HSE run on orthorhombic Sc₃InAl₂N₆ [Pmmm] finished: calculated maximum bandgap in the neighbourhood of the Fermi energy = 1.925 eV, calculated gap between the highest occupied and lowest unoccupied levels = 1.925 eV
r²SCAN run on monoclinic CaPSe₃ [P2₁/c], (100) slab, 11.3-Å-thick slab finished: CBM depth below vacuum = 3.3 eV
GGA-PBEsol run on La2Ir4CuAs3 [P-4m2], neutral La vacancy, 30-atom cell finished: D(E) averaged from about 0.4 eV below to about 0.4 eV above E_F = 0.466 states/eV per atom
HSE run on Cu2GeSe3 [P31m], neutral Ge vacancy, 36-atom cell, from the pure elements (remark: doubtful: it includes the strain energy of another functional's geometry) finished: defect formation energy = 0.6 eV